[PBE] W₅MoN₆ (space group Pmm2), applied [010]–[001] shear of +1.5%: theoretical band gap = 0.00 eV